Computed values

Q: What does RPBE//r²SCAN+rVV10 give for the reaction Si-H* + Sn(NMe2)4 → Si-Sn(NMe2)3* + HNMe2 (ligand exchange on a hydrogen-ended surface) on H-passivated Si(100)-(2×1), each dimer atom bonded to one H (cell cross-section 1.18 nm² parallel to the surface) (remark: not checked against measurements)?
A: The binding energy before reaction (negative if bound) is 0.67 eV, the reaction energy ΔE, separated reactants → separated products is -0.01 eV, the E_rxn at the most stable site found (separated products vs. separated reactants) is -0.28 eV, the pre-desorption reaction energy, from separated reactants to adsorbed products is 0.35 eV and the energy cost of desorbing the gaseous product from the surface is -0.37 eV.